Calculated properties

KNa3GeNb2TeO12 (C2/m), temperature: 1200
functional: PET-MAD corrected by r2SCAN, by classical dynamics
linear thermal expansivity α averaged over 300–1200 K in molecular dynamics with a DFT-corrected ML force field: 9.6 ppm/°C